Calculated properties

Within RPBE on rescaled r²SCAN geometries, the B-N interstitial pair in copper (Fm-3m) (supercell with 108 lattice sites) (remark: not checked against measurements; the lone B has another site of nearly the same energy) is found to have a binding energy (of the most stable configuration found, positive if they attract) of 0.547 eV.
one Pt atom on free-standing graphene with a single C vacancy, at 6% biaxial tension was studied in r²SCAN+rVV10 (remark: this method missed its lab check), where its binding energy (at its deepest site, against the free atom, positive if bound) equals 8.71 eV, its energy relative to the free atom (at the transition state for passing through) equals -7.78 eV, its energy relative to bulk Pt (at its deepest site) equals -2.60 eV, its energy relative to bulk Pt (at the transition state for passing through) equals -1.67 eV, its energy relative to an adatom on the pristine sheet (at its deepest site) equals -6.44 eV and its energy relative to an adatom on the pristine sheet (at the transition state for passing through) equals -5.50 eV.
individual Pd atom on substrate-free graphene with an isolated C monovacancy was studied in rev-vdW-DF2 on r²SCAN+rVV10 geometries (remark: the same calculation in r2SCAN+rVV10 missed its lab check), where its binding energy (at its deepest site, against the free atom, positive if bound) equals 5.40 eV, its energy relative to the free atom (at the transition state for passing through) equals -2.13 eV, its energy relative to an adatom on the pristine sheet (at its deepest site) equals -4.10 eV and its energy relative to an adatom on the pristine sheet (at the transition state for passing through) equals -0.82 eV.
single zinc adatom on suspended monolayer WSe2 (1H polytype) without defects was studied in r²SCAN+rVV10 (remark: this method missed its lab check), where its binding energy (at its deepest site, against the free atom, positive if bound) equals 0.18 eV, its energy relative to the free atom (at the transition state for passing through) equals 3.87 eV, its energy relative to bulk Zn (at its deepest site) equals 1.50 eV and its energy relative to bulk Zn (at the transition state for passing through) equals 5.56 eV.
one W atom on free-standing monolayer h-BN with a single B vacancy, at 2% biaxial tension was studied in HSE06+rVV10 on r²SCAN+rVV10 geometries (remark: the same calculation in r2SCAN+rVV10 missed its lab check), where its binding energy (at its deepest site, against the free atom, positive if bound) equals 10.79 eV, its energy relative to the free atom (at the transition state for passing through) equals -9.65 eV, its energy relative to an adatom on the pristine sheet (at its deepest site) equals -10.43 eV and its energy relative to an adatom on the pristine sheet (at the transition state for passing through) equals -9.29 eV.
single In adatom on suspended monolayer 1H (trigonal prismatic) MoS2 with one Mo site occupied by Re was studied in rev-vdW-DF2 on r²SCAN+rVV10 geometries (remark: the same calculation in r2SCAN+rVV10 missed its lab check), where its binding energy (at its deepest site, against the free atom, positive if bound) equals 1.63 eV, its energy relative to the free atom (at the transition state for passing through) equals 4.34 eV, its energy relative to an adatom on the pristine sheet (at its deepest site) equals -0.36 eV and its energy relative to an adatom on the pristine sheet (at the transition state for passing through) equals 5.61 eV.
single zirconium atom on free-standing graphene with a triple vacancy was studied in rev-vdW-DF2 on r²SCAN+rVV10 geometries (remark: the same calculation in r2SCAN+rVV10 missed its lab check), where its binding energy (at its deepest site, against the free atom, positive if bound) equals 9.03 eV, its energy relative to the free atom (at the transition state for passing through) equals -8.96 eV, its energy relative to an adatom on the pristine sheet (at its deepest site) equals -6.88 eV and its energy relative to an adatom on the pristine sheet (at the transition state for passing through) equals -6.81 eV.
single Zn atom on free-standing monolayer 1H-MoS2 with a single Mo vacancy was studied in HSE06+rVV10 on r²SCAN+rVV10 geometries (remark: the same calculation in r2SCAN+rVV10 missed its lab check), where its binding energy (at its deepest site, against the free atom, positive if bound) equals 4.20 eV and its energy relative to an adatom on the pristine sheet (at its deepest site) equals -3.99 eV.
Within rev-vdW-DF2 on r²SCAN+rVV10 geometries, single Rh atom on freestanding graphene containing a C monovacancy at 2% biaxial tension (remark: the same calculation in r2SCAN+rVV10 missed its lab check) is found to have a binding energy (at its deepest site, against the free atom, positive if bound) of 8.96 eV, an energy relative to the free atom (at the transition state for passing through) of -6.07 eV, an energy relative to an adatom on the pristine sheet (at its deepest site) of -6.98 eV and an energy relative to an adatom on the pristine sheet (at the transition state for passing through) of -4.10 eV.
Within RPBE on rescaled r²SCAN geometries, the substitutional Ru-Ru pair on Al sites in aluminum (Fm-3m) (108-site cell, d_pair = 4.03 Å, site-to-site distance 3.99 Å, 4 host neighbors in common) (remark: the same calculation in r2SCAN missed its lab check on indium's pairs in Cu and Ag; takes r2SCAN's k-mesh correction, which is too large for this functional; the interaction reaches far, so further shells and periodic images may matter; may not be converged with the k-mesh) is found to have a binding energy (positive if they attract) of 0.117 eV.
Within HSE06+rVV10 on r²SCAN+rVV10 geometries, Re single atom + V_S(top) + V_S(bottom), nearest pair, in free-standing 1T-SnS2 monolayer (remark: the same calculation in r2SCAN+rVV10 missed its lab check; a second code binds it more weakly) is found to have a binding energy (at its deepest site, against the free atom, positive if bound) of 6.11 eV.
Within rev-vdW-DF2, single cadmium adatom on suspended monolayer TaS2 (1H polytype) without defects (remark: the same calculation in r2SCAN+rVV10 missed its lab check) is found to have a binding energy (at its deepest site, against the free atom, positive if bound) of 0.51 eV, an energy relative to the free atom (at the transition state for passing through) of 3.79 eV, an energy relative to bulk Cd (at its deepest site) of 0.33 eV and an energy relative to bulk Cd (at the transition state for passing through) of 4.63 eV.
V adatom on a free-standing 1H-TaS2 monolayer containing a single top-layer S vacancy was studied in r²SCAN+rVV10 on rev-vdW-DF2 geometries (remark: this method missed its lab check; noisy, as this method makes the sheet falsely magnetic; a lower state that displaces an atom of the sheet isn't counted; a site away from the opening is lower), where its binding energy (at its deepest site, against the free atom, positive if bound) equals 4.27 eV and its energy relative to an adatom on the pristine sheet (at its deepest site) equals 0.26 eV.
Within r²SCAN+rVV10, one K atom on free-standing graphene with a divacancy whose 4 rim atoms are replaced by N (remark: this method missed its lab check) is found to have a binding energy (at its deepest site, against the free atom, positive if bound) of 3.44 eV, an energy relative to the free atom (at the transition state for passing through) of 0.89 eV, an energy relative to bulk K (at its deepest site) of -2.52 eV, an energy relative to bulk K (at the transition state for passing through) of 1.81 eV, an energy relative to an adatom on the pristine sheet (at its deepest site) of -1.98 eV and an energy relative to an adatom on the pristine sheet (at the transition state for passing through) of 2.35 eV.
single W atom on suspended 1H-MoS2 monolayer with a nearest opposite-face pair of S vacancies at 4% biaxial tension was studied in r²SCAN+rVV10 (remark: this method missed its lab check), where its binding energy (at its deepest site, against the free atom, positive if bound) equals 6.35 eV, its energy relative to the free atom (at the transition state for passing through) equals -4.55 eV, its energy relative to bulk W (at its deepest site) equals 2.01 eV, its energy relative to bulk W (at the transition state for passing through) equals 3.81 eV, its energy relative to an adatom on the pristine sheet (at its deepest site) equals -1.39 eV and its energy relative to an adatom on the pristine sheet (at the transition state for passing through) equals 0.40 eV.
Within r²SCAN+rVV10, single Cu atom on freestanding graphene containing a C monovacancy at 6% biaxial tension (remark: this method missed its lab check) is found to have a binding energy (at its deepest site, against the free atom, positive if bound) of 5.49 eV, an energy relative to the free atom (at the transition state for passing through) of -5.27 eV, an energy relative to bulk Cu (at its deepest site) of -1.35 eV, an energy relative to bulk Cu (at the transition state for passing through) of -1.14 eV, an energy relative to an adatom on the pristine sheet (at its deepest site) of -4.60 eV and an energy relative to an adatom on the pristine sheet (at the transition state for passing through) of -4.39 eV.
one Ir atom on free-standing monolayer 1H-MoTe2 with O in place of one Te of the upper face was studied in RPBE on r²SCAN+rVV10 geometries (remark: the same calculation in r2SCAN+rVV10 missed its lab check), where its binding energy (at its deepest site, against the free atom, positive if bound) equals 3.88 eV and its energy relative to an adatom on the pristine sheet (at its deepest site) equals -1.16 eV.
Within HSE06+rVV10 on r²SCAN+rVV10 geometries, one Ir atom on a perfect, vacancy-free 1T-PtSe2 ML sheet (freestanding) (remark: the same calculation in r2SCAN+rVV10 missed its lab check; may not be converged; a lower state that displaces an atom of the sheet isn't counted) is found to have a binding energy (at its deepest site, against the free atom, positive if bound) of 3.97 eV.
Within r²SCAN+rVV10, single K atom on suspended single-layer 1H-WS2 with one V_S in the top face (remark: this method missed its lab check) is found to have a binding energy (at its deepest site, against the free atom, positive if bound) of 2.65 eV, an energy relative to the free atom (at the transition state for passing through) of 8.53 eV, an energy relative to bulk K (at its deepest site) of -1.73 eV, an energy relative to bulk K (at the transition state for passing through) of 9.45 eV, an energy relative to an adatom on the pristine sheet (at its deepest site) of -1.17 eV and an energy relative to an adatom on the pristine sheet (at the transition state for passing through) of 10.01 eV.
A pair of oxygen atoms substituting for iridium in off-center positions in iridium (Fm-3m) (108-site supercell, 2.41 Å apart, on lattice sites 2.72 Å apart, sharing no host neighbours, one O beside 2 Ir, one O beside 3 Ir) was studied in RPBE on rescaled r²SCAN geometries (remark: the same calculation in r2SCAN missed its lab check on indium's pairs in Cu and Ag; may include binding to the vacancy beside O; the interaction reaches far, so further shells and periodic images may matter), where its binding energy (positive if they attract) equals 0.669 eV.
single Rh atom on suspended single-layer 1H-WS2 with one V_S in the top face was studied in HSE06+rVV10 on r²SCAN+rVV10 geometries (remark: the same calculation in r2SCAN+rVV10 missed its lab check), where its binding energy (at its deepest site, against the free atom, positive if bound) equals 4.58 eV, its energy relative to the free atom (at the transition state for passing through) equals 1.35 eV, its energy relative to an adatom on the pristine sheet (at its deepest site) equals -2.20 eV and its energy relative to an adatom on the pristine sheet (at the transition state for passing through) equals 3.73 eV.
Within RPBE on r²SCAN+rVV10 geometries, Zn single atom + V_S(top) + V_S(bottom), nearest pair, in free-standing 1T-HfS2 monolayer (remark: the same calculation in r2SCAN+rVV10 missed its lab check) is found to have a binding energy (at its deepest site, against the free atom, positive if bound) of 0.29 eV, an energy relative to the free atom (at the transition state for passing through) of 0.80 eV, an energy relative to an adatom on the pristine sheet (at its deepest site) of -0.44 eV and an energy relative to an adatom on the pristine sheet (at the transition state for passing through) of 0.65 eV.
Within PBEsol on rescaled r²SCAN geometries, a pair of carbon atoms substituting for nickel in off-center positions in nickel monoaluminide (Pm-3m) (CsCl prototype, 108 atoms in the defect-free supercell) (remark: not checked against measurements; the lone C has another site of nearly the same energy; may include binding to the vacancy beside C; the two sharing one site, which wasn't tried, may be lower) is found to have a binding energy (of the most stable configuration found, positive if they attract) of 1.502 eV.
Within HSE06+rVV10 on r²SCAN+rVV10 geometries, a lone Co atom on a free-standing graphene membrane with a 21.8° tilt grain boundary consisting of pentagons and heptagons (remark: the same calculation in r2SCAN+rVV10 missed its lab check) is found to have a binding energy (at its deepest site, against the free atom, positive if bound) of 0.74 eV, an energy relative to the free atom (at the transition state for passing through) of 4.09 eV, an energy relative to an adatom on the pristine sheet (at its deepest site) of -0.46 eV and an energy relative to an adatom on the pristine sheet (at the transition state for passing through) of 4.36 eV.
one V atom on a perfect, vacancy-free 1T-TiS2 ML sheet (freestanding) was studied in r²SCAN+rVV10 (remark: this method missed its lab check), where its binding energy (at its deepest site, against the free atom, positive if bound) equals 4.70 eV, its energy relative to the free atom (at the transition state for passing through) equals -2.73 eV, its energy relative to bulk V (at its deepest site) equals 0.21 eV and its energy relative to bulk V (at the transition state for passing through) equals 2.18 eV.
Within HSE06+rVV10 on r²SCAN+rVV10 geometries, one Cu atom on free-standing monolayer GaSe with one Se vacancy in the upper face (remark: the same calculation in r2SCAN+rVV10 missed its lab check) is found to have a binding energy (at its deepest site, against the free atom, positive if bound) of 2.80 eV, an energy relative to the free atom (at the transition state for passing through) of -1.37 eV, an energy relative to an adatom on the pristine sheet (at its deepest site) of -2.00 eV and an energy relative to an adatom on the pristine sheet (at the transition state for passing through) of -0.57 eV.
Within HSE06+rVV10 on r²SCAN+rVV10 geometries, Na single atom on divacancy-defective freestanding h-BN monolayer (remark: the same calculation in r2SCAN+rVV10 missed its lab check) is found to have a binding energy (at its deepest site, against the free atom, positive if bound) of 3.65 eV, an energy relative to the free atom (at the transition state for passing through) of -1.47 eV, an energy relative to an adatom on the pristine sheet (at its deepest site) of -3.52 eV and an energy relative to an adatom on the pristine sheet (at the transition state for passing through) of -1.33 eV.
Within rev-vdW-DF2 on r²SCAN+rVV10 geometries, single K atom on freestanding pristine hexagonal bilayer SiO2 (remark: the same calculation in r2SCAN+rVV10 missed its lab check) is found to have a binding energy (at its deepest site, against the free atom, positive if bound) of 0.72 eV and an energy relative to the free atom (at the transition state for passing through) of 0.45 eV.
The Al_Ru + C_i defect complex in ruthenium (P6_3/mmc) (supercell with 96 lattice sites) was studied in RPBE on rescaled r²SCAN geometries (remark: not checked against measurements; the interaction reaches far, so further shells and periodic images may matter), where its binding energy (of the most stable configuration found, positive if they attract) equals 0.156 eV.
Within RPBE on rev-vdW-DF2 geometries, single Sb atom on freestanding 1H-NbS2 monolayer with an S divacancy formed by removing the top and bottom S atoms of one column (remark: the same calculation in r2SCAN+rVV10 missed its lab check) is found to have a binding energy (at its deepest site, against the free atom, positive if bound) of 2.39 eV, an energy relative to the free atom (at the transition state for passing through) of -0.90 eV, an energy relative to an adatom on the pristine sheet (at its deepest site) of -0.34 eV and an energy relative to an adatom on the pristine sheet (at the transition state for passing through) of 1.15 eV.
Within RPBE on r²SCAN+rVV10 geometries, one Hf atom on free-standing graphene with a divacancy whose 4 rim atoms are replaced by N (remark: the same calculation in r2SCAN+rVV10 missed its lab check) is found to have a binding energy (at its deepest site, against the free atom, positive if bound) of 7.99 eV, an energy relative to the free atom (at the transition state for passing through) of -6.56 eV, an energy relative to an adatom on the pristine sheet (at its deepest site) of -7.10 eV and an energy relative to an adatom on the pristine sheet (at the transition state for passing through) of -5.67 eV.
one Sn atom on free-standing graphene with a 21.8° tilt boundary of pentagons and heptagons was studied in RPBE on r²SCAN+rVV10 geometries (remark: the same calculation in r2SCAN+rVV10 missed its lab check), where its binding energy (at its deepest site, against the free atom, positive if bound) equals 0.42 eV, its energy relative to the free atom (at the transition state for passing through) equals 6.91 eV, its energy relative to an adatom on the pristine sheet (at its deepest site) equals -0.45 eV and its energy relative to an adatom on the pristine sheet (at the transition state for passing through) equals 6.88 eV.